Simulation summary

Within transition-state theory on HSE06-D3(BJ)//r2SCAN+rVV10, the reaction O-H* + Ru(tmm)(CO)3 → O-Ru(CO)3(tmm·H)* (Ru(tmm)(CO)3 = tricarbonyl(trimethylenemethane)ruthenium) on α-cristobalite SiO2(101) surface with a single-silanol density of 4.9 nm⁻² (surface cell area 1.63 nm², p = 10 Pa) (remark: r2SCAN+rVV10 missed its lab check on sticking probabilities; the saddle may be that of another motion) is found to have a Arrhenius activation energy of the reaction from the adsorbed state (250 °C) of 1.16 eV, a log10 of the rate constant of the reaction from the adsorbed state in s⁻¹ (250 °C) of 0.4, a log10 of the reverse rate constant in s⁻¹ (250 °C) of 1.7 and a log10 of the forward rate per site in s⁻¹, ignoring the reverse reaction (250 °C) of -7.0.
Within transition-state theory on rev-vdW-DF2//r2SCAN+rVV10, the reaction Ru(dmpd)2 → C14H21Ru* + H* (by C-H scission; Ru(dmpd)2 = bis(2,4-dimethylpentadienyl)ruthenium) at a full inhibitor layer of aniline (bound by aniline → C6H6N* + ½ H2; 5.4 per nm²), less one molecule per cell, on bare Cu(111) (1.48 nm² cell, gas at 10 Pa) (remark: not checked against measurements; with estimated vibrations) is found to have a Arrhenius activation energy of the reaction from the adsorbed state (250 °C) of 3.30 eV, a log10 of the rate constant of the reaction from the adsorbed state in s⁻¹ (250 °C) of -17.4 and a log10 of the reaction probability per collision (250 °C) of -32.5.
Within transition-state theory on r2SCAN+rVV10, the reaction Hf(NO3)4 → HfN4O12* (with its ring open) at a full inhibitor layer of acetic acid (bound by AcOH → C2H3O2* + ½ H2; 7.4 per nm²) on bare W(110) (1.48 nm² cell, gas at 10 Pa) (remark: not checked against measurements; from a constrained structure, not a true saddle; its electronic state is in doubt; other bonds change too; the adsorbed precursor is ionized, so this holds only at about one per cell; the inhibitors move aside, over an unknown barrier; the top may be a constrained point on the way into the layer; with estimated vibrations) is found to have a Arrhenius activation energy of the reaction from the adsorbed state (250 °C) of 1.35 eV, a log10 of the prefactor of the reaction from the adsorbed state in s⁻¹ (250 °C) of 11.2 and a log10 of the rate constant of the reaction from the adsorbed state in s⁻¹ (250 °C) of -1.9.
The reaction Cl* + HfCp(NMe2)3 → NMe2* + Hf(C5H5)Cl(NMe2)2 (HfCp(NMe2)3 = (cyclopentadienyl)tris(dimethylamido)hafnium) on β-Si3N4(0001) with 6.0 Cl and 6.0 NH per nm² (1.50 nm² cell, gas at 10 Pa) was studied in transition-state theory on ωB97M-V//r2SCAN+rVV10 (remark: r2SCAN+rVV10 missed its lab check on sticking probabilities), where its Arrhenius activation energy of the reaction from the adsorbed state (250 °C) equals 2.66 eV, its log10 of the rate constant of the reaction from the adsorbed state in s⁻¹ (250 °C) equals -17.1, its log10 of the reverse rate constant in s⁻¹ (250 °C) equals -23.0 and its log10 of the reaction probability per collision (250 °C) equals -29.9.
The reaction Hf(NMe2)4 → HfC8H24N4(H)* (in which its N bonds to the surface's H, with what it took from the surface in brackets; Hf(NMe2)4 = tetrakis(dimethylamido)hafnium) on Ru(0001), with a full layer of H in fcc hollows (1.01 nm² cell, gas at 10 Pa) was studied in transition-state theory on r2SCAN+rVV10 (remark: this method missed its lab check on sticking probabilities; another reaction may be faster), where its Arrhenius activation energy of the reaction from the adsorbed state (250 °C) equals 0.64 eV, its log10 of the prefactor of the reaction from the adsorbed state in s⁻¹ (250 °C) equals 13.9, its log10 of the rate constant of the reaction from the adsorbed state in s⁻¹ (250 °C) equals 7.7, its log10 of the reverse rate constant in s⁻¹ (250 °C) equals 6.1 and its log10 of the forward rate per site in s⁻¹, ignoring the reverse reaction (250 °C) equals 1.9.
The reaction C5H9O2* + H2O → tBuCOOH + OH* at a full inhibitor layer of pivalic acid (bound by tBuCOOH + OH* → C5H9O2* + H2O; 3.3 per nm²) on amorphous HfO2 with 6.7 OH/nm² (surface cell area 1.19 nm², p = 10 Pa) was studied in transition-state theory on r2SCAN+rVV10 (remark: this method missed its lab check on layers' densities and losses; a higher saddle may lie on the way; includes a rearrangement of the surface; one patch of a glass that a learned potential made), where its Arrhenius activation energy of the reaction from the adsorbed state (250 °C) equals 0.99 eV, its log10 of the prefactor of the reaction from the adsorbed state in s⁻¹ (250 °C) equals 12.5 and its log10 of the rate constant of the reaction from the adsorbed state in s⁻¹ (250 °C) equals 3.0.
The reaction MoCl5 → MoCl4* + Cl* at a full inhibitor layer of butanal (bound by butanal → C4H7O* + ½ H2; 6.1 per nm²) on clean cobalt (0001) surface (surface cell area 1.47 nm², p = 10 Pa) was studied in transition-state theory on optB88-vdW//r2SCAN+rVV10 (remark: not checked against measurements; an unconfirmed saddle; the adsorbed precursor is ionized, so this holds only at about one per cell; the inhibitors move aside, over an unknown barrier; with estimated vibrations), where its Arrhenius activation energy of the reaction from the adsorbed state (400 °C) equals 2.33 eV, its log10 of the rate constant of the reaction from the adsorbed state in s⁻¹ (400 °C) equals -5.3 and its log10 of the forward rate per site in s⁻¹, ignoring the reverse reaction (400 °C) equals -11.1.
The reaction O-H* + HfCl4 → O-HfCl3* + HCl at a full inhibitor layer of aniline (bound by aniline + OH* → C6H6N* + H2O; 3.3 per nm²), less one molecule per cell, on La2O3(0001) (hexagonal, hydroxylated, 10.0 OH/nm²) (surface cell area 1.20 nm², p = 10 Pa) was studied in transition-state theory on optB88-vdW//r2SCAN+rVV10 (remark: not checked against measurements; from a constrained structure, not a true saddle; the slab has a lower form; the surface has many forms, and lower ones may exist; the true top may be higher; with estimated vibrations), where its Arrhenius activation energy of the reaction from the adsorbed state (250 °C) equals 0.61 eV, its log10 of the rate constant of the reaction from the adsorbed state in s⁻¹ (250 °C) equals 9.1 and its log10 of the reaction probability per collision (250 °C) equals 0.0.
Within transition-state theory on optB88-vdW//r2SCAN+rVV10, the reaction WCl4* + H2 → WHCl3* + HCl on Cu2O(100), 5.6 bridging OH per nm², as native-oxide model for Cu, with O-WCl4* from WCl5 + O-H* → O-WCl4* + HCl (surface cell area 1.43 nm², p = 10 Pa) (remark: not checked against measurements) is found to have a Arrhenius activation energy of the reaction from the adsorbed state (250 °C) of 1.16 eV, a log10 of the rate constant of the reaction from the adsorbed state in s⁻¹ (250 °C) of 2.0, a log10 of the reverse rate constant in s⁻¹ (250 °C) of 9.9, a Arrhenius activation energy of desorption of the gaseous product (250 °C) of 0.38 eV, a log10 of the rate constant of desorption of the gaseous product in s⁻¹ (250 °C) of 11.2 and a log10 of the reaction probability per collision (250 °C) of -13.9.
The reaction Si-H* + HfCp(NMe2)3 → Si-Hf(C5H5)(NMe2)2* + HNMe2 (HfCp(NMe2)3 = (cyclopentadienyl)tris(dimethylamido)hafnium) on 4H-SiC(0001) with 1 ML of H (one atop each surface Si) (surface cell area 0.98 nm², p = 10 Pa) was studied in transition-state theory on HSE06-D3(BJ)//r2SCAN+rVV10 (remark: r2SCAN+rVV10 missed its lab check on sticking probabilities; from a constrained structure, not a true saddle; on the hexagonally stacked one of this polytype's two terraces; with estimated vibrations), where its Arrhenius activation energy of the reaction from the adsorbed state (250 °C) equals 1.71 eV, its log10 of the rate constant of the reaction from the adsorbed state in s⁻¹ (250 °C) equals -6.0 and its log10 of the reaction probability per collision (250 °C) equals -18.0.
The reaction [C2H5O]* + Ru(tmm)(CO)3 → [C2H5O]Ru(tmm)(CO)2* + CO (Ru(tmm)(CO)3 = tricarbonyl(trimethylenemethane)ruthenium) at a full inhibitor layer of ethanol (bound by EtOH + OH* → C2H5O* + H2O; 4.5 per nm²) on hydroxylated ZrO2(-111) in the monoclinic phase, with 4.5 bridging OH/nm² (surface cell area 1.33 nm², p = 10 Pa) was studied in transition-state theory on optB88-vdW//r2SCAN+rVV10 (remark: not checked against measurements; an unconfirmed saddle; with estimated vibrations), where its Arrhenius activation energy of the reaction from the adsorbed state (250 °C) equals 2.27 eV, its log10 of the rate constant of the reaction from the adsorbed state in s⁻¹ (250 °C) equals -8.8, its log10 of the reverse rate constant in s⁻¹ (250 °C) equals 10.5 and its log10 of the reaction probability per collision (250 °C) equals -20.6.
The reaction LaCp3 → C15H14La* + H* (by C-H scission, on the surface's metal atoms; LaCp3 = tris(cyclopentadienyl)lanthanum) on bare TiN(100) (1.16 nm² cell, gas at 10 Pa) was studied in transition-state theory on optB88-vdW//r2SCAN+rVV10 (remark: r2SCAN+rVV10 missed its lab check on sticking probabilities), where its Arrhenius activation energy of the reaction from the adsorbed state (250 °C) equals 1.02 eV, its log10 of the rate constant of the reaction from the adsorbed state in s⁻¹ (250 °C) equals 3.8, its log10 of the reverse rate constant in s⁻¹ (250 °C) equals 2.4 and its log10 of the reaction probability per collision (250 °C) equals -3.2.